{"compound": "trigonal ordered Ta0.5Nb0.5C", "space_group": "P-3m1", "system": "(10-10) face, thickness t = 10.8 Å", "method": "DFT-PBEsol", "average nearest-neighbor distance [Å]": 2.192, "slab thickness between the outermost nuclei [Å]": 9.303, "shortest interatomic distance [Å]": 2.134}
{"compound": "cubic ordered AlAs0.25P0.75", "space_group": "P-43m", "system": "neutral native arsenic interstitial (As_{i}), 32-atom supercell, referenced to the pure elements", "method": "DFT-r2SCAN", "remark": "doubtful: it includes the strain energy of another functional's geometry", "defect formation energy [eV]": 4.06}